S₃Sb₂Sc₂SeTe₂ (Cm) by LDA (remark: doubtful: it includes the strain energy of another functional's geometry) -> energy of mixing from SbScSe2Te and SbScS2Te in the Cm structure 15.92 meV/atom